Simulation summary

transition-state theory on ωB97M-V//r2SCAN+rVV10 predicts that the reaction O-H* + HfCp(OMe)3 → O-Hf(C5H5)(OMe)2* + MeOH (HfCp(OMe)3 = (cyclopentadienyl)trimethoxohafnium) at a full inhibitor layer of bis(dimethylamino)dimethylsilane (bound by SiMe2(NMe2)2 + H* → SiC4H12N* + C2H7N; 2.1 per nm²) on amorphous SiO₂ with 4.1×10¹⁴ OH/cm² (1.45 nm² cell, gas at 10 Pa) (remark: not checked against measurements; one patch of a glass that a learned potential made; the slab has a lower form; with estimated vibrations) has a log10 of the net rate per site in s⁻¹, ignoring competing reactions (150 °C) of -3.1, a log10 of the net rate per site in s⁻¹, ignoring competing reactions (250 °C) of -3.6 and a log10 of the net rate per site in s⁻¹, ignoring competing reactions (350 °C) of -4.0. transition-state theory on rev-vdW-DF2//r2SCAN+rVV10 gives the reaction HfCp2Cl2 → C10H9Cl2Hf* + H* (by C-H scission; HfCp2Cl2 = dichlorobis(cyclopentadienyl)hafnium) on clean (0001) surface of ruthenium (1.01 nm² cell, gas at 10 Pa) (remark: this method missed its lab check on sticking probabilities; a higher saddle may lie on the way; a lower path may exist; assumes that the H is carried off; other bonds change too; with estimated vibrations) a log10 of the net rate per site in s⁻¹, ignoring competing reactions (150 °C) of 4.1, a log10 of the net rate per site in s⁻¹, ignoring competing reactions (250 °C) of 4.1, a log10 of the net rate per site in s⁻¹, ignoring competing reactions (350 °C) of 4.0 and a log10 of the net rate per site in s⁻¹, ignoring competing reactions (450 °C) of 4.0. transition-state theory on rev-vdW-DF2//r2SCAN+rVV10 gives the reaction Ru(C6H6)(chd) → Ru(C6H6)* + chd (Ru(C6H6)(chd) = (benzene)(1,3-cyclohexadiene)ruthenium) at a full inhibitor layer of acetylacetone (enol) (bound by Hacac + NH2* → C5H7O2* + NH3; 3.4 per nm²) on a-Si₃N₄ with 4.3 NH₂/nm² and 4.3 NH/nm² (1.16 nm² cell, gas at 10 Pa) (remark: not checked against measurements; a structure isn't fully relaxed; from a constrained structure, not a true saddle; its edge-sharing tetrahedra may be unusually reactive; one patch of a glass that a learned potential made; other bonds change too; the final products' energy is unknown; the slab has a lower form; with estimated vibrations) a log10 of the net rate per site in s⁻¹, ignoring competing reactions (150 °C) of -82.3, a log10 of the net rate per site in s⁻¹, ignoring competing reactions (250 °C) of -66.7 and a log10 of the net rate per site in s⁻¹, ignoring competing reactions (350 °C) of -56.1. transition-state theory on optB88-vdW//r2SCAN+rVV10 gives the reaction [C4H10O3Si]H* + HfCp(NMe2)3 → [C4H10O3Si]Hf(C5H5)(NMe2)2* + HNMe2 (HfCp(NMe2)3 = (cyclopentadienyl)tris(dimethylamido)hafnium) at a full inhibitor layer of butyltrihydroxysilane (bound by Si(nBu)(OH)3 + OH* → SiC4H11O3* + H2O; 4.2 per nm²), less one molecule per cell, on amorphous HfO₂ with 6.7×10¹⁴ OH/cm² (1.19 nm² cell, gas at 10 Pa) (remark: not checked against measurements; an unconfirmed saddle; one patch of a glass that a learned potential made; the reference layer relaxed to a lower form; the separated products may be too high; with estimated vibrations) a log10 of the net rate per site in s⁻¹, ignoring competing reactions (150 °C) of 4.1, a log10 of the net rate per site in s⁻¹, ignoring competing reactions (250 °C) of 4.0 and a log10 of the net rate per site in s⁻¹, ignoring competing reactions (350 °C) of 3.3. transition-state theory on optB88-vdW//r2SCAN+rVV10 predicts that the reaction O-H* + Hf(MeCp)2Me2 → O-Hf(MeCp)2Me* + CH4 (Hf(MeCp)2Me2 = dimethylbis(methylcyclopentadienyl)hafnium) on amorphous Al₂O₃ with 7.2×10¹⁴ OH/cm² (2.22 nm² cell, gas at 10 Pa) (remark: r2SCAN+rVV10 missed its lab check on sticking probabilities; includes a surface proton's move; one patch of a glass that a learned potential made; the slab has a lower form) has a log10 of the net rate per site in s⁻¹, ignoring competing reactions (150 °C) of 4.1, a log10 of the net rate per site in s⁻¹, ignoring competing reactions (250 °C) of 4.1, a log10 of the net rate per site in s⁻¹, ignoring competing reactions (350 °C) of 3.8 and a log10 of the net rate per site in s⁻¹, ignoring competing reactions (450 °C) of 3.2. transition-state theory on optB88-vdW//r2SCAN+rVV10 gives the reaction Hf(OiPr)4 → C12H27HfO4* + H* (by C-H scission, on the surface's metal atoms; Hf(OiPr)4 = tetraisopropoxohafnium) on bare (100) face of TiN (1.78 nm² cell, gas at 10 Pa) (remark: r2SCAN+rVV10 missed its lab check on sticking probabilities; assumes that the H is carried off) a log10 of the net rate per site in s⁻¹, ignoring competing reactions (150 °C) of -7.7, a log10 of the net rate per site in s⁻¹, ignoring competing reactions (250 °C) of -3.8, a log10 of the net rate per site in s⁻¹, ignoring competing reactions (350 °C) of -1.2 and a log10 of the net rate per site in s⁻¹, ignoring competing reactions (450 °C) of 0.7. transition-state theory on r2SCAN+rVV10 predicts that the reaction Hf(NMe2)4 → C8H23HfN4* + H* (by C-H scission; Hf(NMe2)4 = tetrakis(dimethylamido)hafnium) at a full inhibitor layer of pyrrole (bound by pyrrole → C4H4N* + ½ H2; 4.7 per nm²), less one molecule per cell, on clean (110) surface of tungsten (1.48 nm² cell, gas at 10 Pa) (remark: not checked against measurements; assumes that the H is carried off; with estimated vibrations) has a log10 of the net rate per site in s⁻¹, ignoring competing reactions (150 °C) of -0.8, a log10 of the net rate per site in s⁻¹, ignoring competing reactions (250 °C) of -2.0 and a log10 of the net rate per site in s⁻¹, ignoring competing reactions (350 °C) of -2.7.